Formula  Symmetry  System  Theory  Result
IrPdP  P4/nmm  193Ir Mössbauer effect  r2SCAN meta-GGA  ΔEQ(Ir) 0.93 mm/s; electric field gradient (EFG) Vzz at iridium nuclei 6.03 ×10²¹ V/m²; ηQ(Ir) 0.00
Zr4AuInN2  P-6m2  197Au Mössbauer spectrum  r2SCAN meta-GGA  ΔEQ(Au) -5.45 mm/s; electric field gradient (EFG) Vzz at gold nuclei -51.4 ×10²¹ V/m²; ηQ(Au) 0.00
Y3IrPt2In3  P-62m  193Ir Mössbauer effect  r2SCAN meta-GGA  ΔEQ(Ir) 2.32 mm/s; electric field gradient (EFG) Vzz at iridium nuclei 15.0 ×10²¹ V/m²; ηQ(Ir) 0.00
Ti3Ir2Pt  Cmmm  193Ir Mössbauer spectrum  r2SCAN meta-GGA  ΔEQ(Ir) 1.12 mm/s; electric field gradient (EFG) Vzz at iridium nuclei 7.27 ×10²¹ V/m²; ηQ(Ir) 0.02
RuRh2Au  P4/mmm  197Au Mössbauer effect  r2SCAN meta-GGA  ΔEQ(Au) 0.73 mm/s; electric field gradient (EFG) Vzz at gold nuclei 6.89 ×10²¹ V/m²; ηQ(Au) 0.00
TiNi2Au  Pmmn  197Au Mössbauer spectrum  r2SCAN meta-GGA  ΔEQ(Au) 1.98 mm/s; electric field gradient (EFG) Vzz at gold nuclei 18.5 ×10²¹ V/m²; ηQ(Au) 0.27
BaIrAuGa2  P4/mmm  197Au Mössbauer effect  r2SCAN meta-GGA  ΔEQ(Au) -6.52 mm/s; electric field gradient (EFG) Vzz at gold nuclei -61.5 ×10²¹ V/m²; ηQ(Au) 0.00
Sr6IrAu  C2/m  193Ir Mössbauer spectrum  r2SCAN+rVV10  ΔEQ(Ir) -0.20 mm/s; electric field gradient (EFG) Vzz at iridium nuclei -1.15 ×10²¹ V/m²; ηQ(Ir) 0.82
Y2Ni2Ir2P3  I-4m2  193Ir Mössbauer effect  r2SCAN meta-GGA  ΔEQ(Ir) 0.31 mm/s; electric field gradient (EFG) Vzz at iridium nuclei 1.98 ×10²¹ V/m²; ηQ(Ir) 0.26
La2Rh2Au  P4/mbm  197Au Mössbauer effect  r2SCAN meta-GGA  ΔEQ(Au) 3.59 mm/s; electric field gradient (EFG) Vzz at gold nuclei 33.8 ×10²¹ V/m²; ηQ(Au) 0.00
Mg2AuGa3  Pmm2  197Au Mössbauer spectrum  r2SCAN meta-GGA  ΔEQ(Au) 2.94 mm/s; electric field gradient (EFG) Vzz at gold nuclei 27.6 ×10²¹ V/m²; ηQ(Au) 0.16
Zr5Ni2Ir  I4/mcm  193Ir Mössbauer effect  r2SCAN meta-GGA  ΔEQ(Ir) -1.17 mm/s; electric field gradient (EFG) Vzz at iridium nuclei -7.58 ×10²¹ V/m²; ηQ(Ir) 0.00
Ba3Ir4Ge4  I-43m  193Ir Mössbauer effect  r2SCAN meta-GGA  ΔEQ(Ir) -0.41 mm/s; electric field gradient (EFG) Vzz at iridium nuclei -2.66 ×10²¹ V/m²; ηQ(Ir) 0.00
RhPd6Au  P4/mmm  197Au Mössbauer spectrum  r2SCAN meta-GGA  ΔEQ(Au) 0.25 mm/s; electric field gradient (EFG) Vzz at gold nuclei 2.34 ×10²¹ V/m²; ηQ(Au) 0.00
Ba8Au2Si  Cm  197Au Mössbauer effect  r2SCAN meta-GGA  ΔEQ(Au) -1.93 mm/s; electric field gradient (EFG) Vzz at gold nuclei -17.6 ×10²¹ V/m²; ηQ(Au) 0.44
Ca5Ir2Zn5  C2/m  193Ir Mössbauer effect  r2SCAN meta-GGA  ΔEQ(Ir) 2.41 mm/s; electric field gradient (EFG) Vzz at iridium nuclei 15.2 ×10²¹ V/m²; ηQ(Ir) 0.42
Ti2Rh5Au  Pbam  197Au Mössbauer effect  r2SCAN meta-GGA  ΔEQ(Au) -0.71 mm/s; electric field gradient (EFG) Vzz at gold nuclei -6.63 ×10²¹ V/m²; ηQ(Au) 0.26
LaIr2Zn2  P4/mmm  193Ir Mössbauer effect  r2SCAN meta-GGA  ΔEQ(Ir) -4.46 mm/s; electric field gradient (EFG) Vzz at iridium nuclei -28.9 ×10²¹ V/m²; ηQ(Ir) 0.00
ZrVIr  Imma  193Ir Mössbauer spectrum  r2SCAN meta-GGA  ΔEQ(Ir) -1.75 mm/s; electric field gradient (EFG) Vzz at iridium nuclei -10.6 ×10²¹ V/m²; ηQ(Ir) 0.66
Y2ScIr2  P4/mbm  193Ir Mössbauer effect  r2SCAN meta-GGA  ΔEQ(Ir) -2.53 mm/s; electric field gradient (EFG) Vzz at iridium nuclei -16.3 ×10²¹ V/m²; ηQ(Ir) 0.19
K2NaIrO4  I-4  193Ir Mössbauer effect  r2SCAN meta-GGA  ΔEQ(Ir) 3.37 mm/s; electric field gradient (EFG) Vzz at iridium nuclei 21.8 ×10²¹ V/m²; ηQ(Ir) 0.00
Y4IrSn3  Pmm2  193Ir Mössbauer effect  r2SCAN meta-GGA  ΔEQ(Ir) 2.10 mm/s; electric field gradient (EFG) Vzz at iridium nuclei 13.3 ×10²¹ V/m²; ηQ(Ir) 0.36
SrLa3Au4  P4/mmm  197Au Mössbauer effect  r2SCAN meta-GGA  ΔEQ(Au) 0.38 mm/s; electric field gradient (EFG) Vzz at gold nuclei 3.41 ×10²¹ V/m²; ηQ(Au) 0.59
VFeAu  I4mm  197Au Mössbauer effect  r2SCAN meta-GGA  ΔEQ(Au) -1.89 mm/s; electric field gradient (EFG) Vzz at gold nuclei -17.8 ×10²¹ V/m²; ηQ(Au) 0.00